Task: estimate the optB86b-vdW result for Mo$_2$TiSiC$_4$ (space group P3m1, #156) (P3m1 atomic arrangement with 30% mixed pairs).
Answer: D(E) averaged from about 0.4 eV below to about 0.4 eV above E$_F$ 0.500 states/eV per atom

Q: What does r2SCAN give for Ni$_3$PtGe$_4$ (space group P2$_1$/m, #11)?
A: The D(E) averaged from about 0.4 eV below to about 0.4 eV above E$_F$ is 0.319 states/eV per atom.

Q: What does PBE give for Al$_7$Cu$_4$Ni$_2$Co$_2$ (space group P3m1, #156) ((0001) in-plane biaxial strain of -2.4%)?
A: The D(E) averaged from about 0.4 eV below to about 0.4 eV above E$_F$ is 0.674 states/eV per atom, the spin polarization near the Fermi level is -47.95 %, the largest single-site spin moment (m$_{max}$) is 1.404 μ_B, the E(ε) − E(0) is 15.06 meV per atom and the mean in-plane normal stress in the tension-positive convention is -7.051 GPa.

Task: estimate the PBEsol result for AlTaHfC (space group P$\bar{3}$m1, #164) (P$\bar{3}$m1 atomic arrangement with 0% mixed pairs).
Answer: D(E) averaged from about 0.4 eV below to about 0.4 eV above E$_F$ 0.316 states/eV per atom